r2SCAN meta-GGA gives a Ga atom (bonded to 4 O; 3.22 Å from the defect) at an O vacancy with one H 4.4 Å away (charge +1; as H on metal; the missing O was bonded to 1 In and 2 Ga; the metals nearest to the vacant site are Ga at 2.1 Å, Ga at 2.5 Å, In at 2.7 Å, In at 3.1 Å and Ga at 3.2 Å) in a-In-Ga-O (cation ratio In:Ga = 2:1) (remark: such values missed their lab check; a learned potential made the glass; the sign means little, as η is near 1) a ⁷¹Ga C_Q of 15.1 MHz and an EFG asymmetry parameter η of 0.99. r2SCAN meta-GGA predicts that a Ga atom (bonded to 4 O; 3.65 Å from the defect) at an O vacancy (charge 0; the missing O was bonded to 2 In and 2 Zn; nearest metals Zn at 1.4 Å, In at 1.8 Å, Zn at 2.3 Å, In at 3.1 Å and Zn at 3.2 Å) in amorphous indium gallium zinc oxide with an atomic ratio of In:Ga:Zn = 1:3:2 (remark: not checked against measurements; a learned potential made the glass; with the core hole its sign may differ) has an initial-state Ga 1s binding energy relative to the average for gallium in the defect-free film of 0.20 eV and a change in the atom's initial-state Ga 1s binding energy on introducing the defect of 0.31 eV. r2SCAN+rVV10 predicts that a shorted MIM structure with VN(001) plates and a (001)-oriented P4mm PbZr0.5Ti0.5O3 insulator (17 cation planes thick, ending in (Zr,Ti)O2, ordered alloy, rock-salt VN strained to fit the film, abrupt single-domain model, at the interface that the polarization points away from) (remark: not checked against measurements) has a number of contacts from film O to electrode V, normalized by interface area of 12.6 per nm², a minimum distance between O in the film and V in the electrode of 2.00 Å, an avg. contact length, film O to electrode V of 2.00 Å, a number of contacts from film Zr to electrode N, normalized by interface area of 3.1 per nm², a minimum distance between Zr in the film and N in the electrode of 2.25 Å and an avg. contact length, film Zr to electrode N of 2.25 Å. r2SCAN on r2SCAN+rVV10 geometries gives the reaction Si-H + H2S → Si-SH + H2 of one molecule with one Si-H bond in Si40C44H60 model of a-SiC:H at 42 at% H (arithmetic mean across 3 typical bonds) (remark: the same calculation in r2SCAN+rVV10 missed its lab check on reaction energies; the glass is a bond-switching model) a reaction energy (relative to the gas-phase molecule and pristine glass, by-product in the gas phase, negative if exothermic) of 0.65 eV.